## H_O (one H on an O site) in amorphous In-Ga-Mg oxide with In:Ga:Mg = 1:1:1, charge +1, with H bonded to In at 1.82 Å, Mg at 2.04 Å, In at 2.45 Å, and 2.42 Å from the nearest O
r²SCAN results
remark: a learned potential made the glass; this method's wavenumbers just missed their lab check
highest harmonic vibrational frequency of H: 1547 cm-1
Bader charge on H: -0.54 e

## a-In-Si-O (In:Si = 5:1) containing an H_i defect, charge: -1, H–In bonds: 1.81 Å and 1.94 Å, nearest O to H: 2.69 Å
r²SCAN results
remark: a learned potential made the glass; this method's wavenumbers just missed their lab check
highest harmonic vibrational frequency of H: 1641 cm-1
Bader charge on H: -0.45 e

## a-In-Sc-O (In:Sc = 5:1) containing an H_i defect, q = -1, d(H–In) = 1.79 Å, d$_{min}$(H···O) = 2.33 Å
r²SCAN results
remark: a learned potential made the glass; this method's wavenumbers just missed their lab check
highest harmonic vibrational frequency of H: 1582 cm-1
Bader charge on H: -0.44 e

## a-In-Ge-O (In:Ge = 5:1) containing an H_i defect, charge: -1, H–In bonds: 1.80 Å and 2.16 Å, nearest O to H: 2.47 Å
r²SCAN results
remark: a learned potential made the glass; this method's wavenumbers just missed their lab check
highest harmonic vibrational frequency of H: 1516 cm-1
Bader charge on H: -0.41 e

## H-occupied O vacancy in amorphous In-Hf oxide with In:Hf = 5:1, -1 charge state, H coordinated by three In (1.84, 2.09, 2.18 Å) and 2.42 Å from the closest O
r²SCAN results
remark: a learned potential made the glass; this method's wavenumbers just missed their lab check
highest harmonic vibrational frequency of H: 1509 cm-1
Bader charge on H: -0.52 e

## H-occupied O vacancy in amorphous Sn-Zn oxide with Sn:Zn = 2:1, charge: +1, H–Sn bonds: 1.76 Å and 2.31 Å, nearest O to H: 2.55 Å
r²SCAN results
remark: a learned potential made the glass; this method's wavenumbers just missed their lab check
highest harmonic vibrational frequency of H: 1622 cm-1
Bader charge on H: -0.40 e

## a-In-Sb-O (In:Sb = 5:1) containing an H_i defect, q = -1, H bound to Sb (1.80 Å), In (2.31 Å) and In (2.41 Å), with its nearest O at 2.33 Å
r²SCAN results
remark: a learned potential made the glass; this method's wavenumbers just missed their lab check
highest harmonic vibrational frequency of H: 1563 cm-1
Bader charge on H: -0.45 e